monoclinic Pb₂AsPS₆ (No. 12) by PET-MAD-S 1.6 (machine-learned potential) => atomic volume 21.3 Å3/atom
tetragonal BST 50/50 (BaSrTi₂O₆) (No. 123), -0.5% (110) biaxial strain by PBEsol => hole effective mass (harmonic mean over directions) 1.123 m_e, energy relative to the unstrained structure 0.860 meV per atom, average in-plane stress (tensile positive) -1.942 GPa
monoclinic MnFe₃Ni₄ intermetallic (No. 10), +1.5% (001) biaxial strain by PBEsol (remark: doubtful) => energy relative to the unstrained structure 5.893 meV per atom
BePS₃, two-dimensional crystal by r2SCAN+D4 => calculated VBM–CBM gap 2.48 eV